Computed values

crystal & symmetry & system & method & result \\
\hline
CsCrS₂ & R3̄m & - & PBEsol & Voigt–Reuss–Hill shear modulus 36.07 GPa; E_VRH 90.03 GPa; elastic modulus C11 112.8 GPa; elastic modulus C12 31.24 GPa; elastic modulus C13 33.48 GPa; elastic modulus C33 114.2 GPa \\
ordered In₀.₅Ga₀.₅N & P3m1 & - & CHGNet 0.3.0 (machine-learned potential) & Voigt–Reuss–Hill shear modulus 40.64 GPa; E_VRH 110.2 GPa; elastic modulus C11 183.1 GPa; elastic modulus C12 107.7 GPa; elastic modulus C13 85.88 GPa; elastic modulus C33 215.0 GPa \\
niobium arsenide & I4₁md & - & PBEsol & Voigt–Reuss–Hill shear modulus 91.76 GPa; E_VRH 234.8 GPa; elastic modulus C11 289.7 GPa; elastic modulus C12 155.7 GPa; elastic modulus C13 124.2 GPa; elastic modulus C33 231.3 GPa \\
lutetium tantalate & Cmmm & - & PBE & Voigt–Reuss–Hill shear modulus 88.96 GPa; E_VRH 230.0 GPa; Poisson's ratio from the Hill-averaged bulk and shear moduli 0.293; aggregate compressional wave velocity V_P 5.819 km/s; transverse sound velocity v_t of the polycrystalline aggregate 3.149 km/s \\
ordered Cd₀.₂₅Zn₀.₇₅S & P4̄3m & at the lattice parameters of CdZn₃Se₄ & r2SCAN+D3(BJ) & Voigt–Reuss–Hill shear modulus 27.87 GPa; E_VRH 67.25 GPa; elastic modulus C11 63.93 GPa; elastic modulus C12 25.30 GPa; elastic modulus C44 35.64 GPa \\
MnCoNi₂ & Pmmm & - & PET-OMat-S (machine-learned potential) & Voigt–Reuss–Hill shear modulus 70.70 GPa; E_VRH 184.4 GPa; maximum zone-centre phonon frequency ω_max of the modelled cell 338.6 cm-1 \\
HfNbCN & P4/mmm & - & PET-OMAD-S (machine-learned potential) & Voigt–Reuss–Hill shear modulus 154.0 GPa; E_VRH 386.9 GPa; elastic modulus C11 445.8 GPa; elastic modulus C12 223.1 GPa; elastic modulus C13 103.6 GPa; elastic modulus C33 628.2 GPa \\
AgPt₃ & Pm3̄m & at the lattice parameters of CuPt₃ & PET-OMat-S (machine-learned potential) & Voigt–Reuss–Hill shear modulus 86.19 GPa; E_VRH 235.8 GPa; elastic modulus C11 360.0 GPa; elastic modulus C12 265.7 GPa; elastic modulus C44 129.0 GPa \\